First-principles data

We ran HSE06 hybrid DFT on a sheet of Ge4H (with Br for the outermost H) and found that its ionization potential is 5.88 eV. When a sheet of ordered PtS₀.₅Se₀.₅Te in P3m1, #156 (1L nanosheet) is calculated with DFT (PBEsol) (remark: doubtful), the ionization potential is 4.81 eV. When the RbSbF₆(11-20) surface in R-3, #148 (film 11.6 angstroms in thickness) is calculated with DFT (PBEsol), the ionization potential is 9.64 eV. When a sheet of BiSb3Te6 in Cm (2 layers) is calculated with PBE+D3(BJ), the ionization potential is 4.74 eV. When a sheet of BiSbN₂F₂ in C2/c, #15 (2 monolayers) is calculated with B3LYP, the ionization potential is 7.41 eV. When the InAl₃AsBi₃(0 1 0) surface in Cm, #8 (film 4.4 angstroms in thickness) is calculated with DFT-LDA, the ionization potential is 5.04 eV. We ran r2SCAN meta-GGA on the Ge(1 1 0) surface (film thickness: 6.1 Å, termination: H) and found that its ionization potential is 4.69 eV. We ran HSE06@PBE on a sheet of MoS₂ and found that its ionization potential is 6.07 eV. When the Al₃PAsSb(0 1 0) surface in Imm2, #44 (film 8.2 angstroms in thickness) is calculated with DFT (PBE), the ionization potential is 4.94 eV. When the SnGeSi(1 0 0) surface in C2/m, #12 (film thickness: 18.7 Å, termination: H) is calculated with DFT (PBE), the ionization potential is 4.19 eV. When the (10-10) surface of R8 Si in R-3 (3.4 Å film, hydrogen-capped) is calculated with DFT (PBE), the ionization potential is 5.44 eV. When a sheet of CdI2-type SnSe₂ (4 monolayers) is calculated with PBE+D3(BJ), the ionization potential is 5.85 eV. We ran DFT (PBE) on a (100) film of CsNa₂BO₃ (thickness ≈ 9 Å, S substituted for the outermost O) and found that its ionization potential is 3.33 eV. We ran DFT (PBEsol) on the wurtzite BN(10-10) surface (film 4.4 angstroms in thickness) and found that its ionization potential is 5.82 eV. When the (010) surface of YTaO4 in P2/c (5.4 Å film) is calculated with DFT-LDA, the ionization potential is 7.95 eV. We ran DFT-LDA on the ZnTe(10-10) surface in P6₃mc, #186 (film 11.1 angstroms in thickness) and found that its ionization potential is 5.32 eV. When ZnTe (phase not stated) is measured, the ionisation energy is 5.76 eV (photothreshold).